Si(111), with one F on each top Si atom, etch step (*Si)3SiF + H2O(g) → (*Si)2SiF(OH) + *SiH (H2O breaking the Si-Si back bond), 1.15 nm² cell by r²SCAN+rVV10 → difference in outward supercell dipole between the transition state and the starting surface (TS minus surface) 0.36 e Å, Hirshfeld charge at the saddle point on the O atom taking part in the reaction -0.15 e, Hirshfeld charge at the saddle point on the H atom taking part in the reaction 0.04 e, change in outward dipole moment per cell from the initial surface to the adsorbed products 0.26 e Å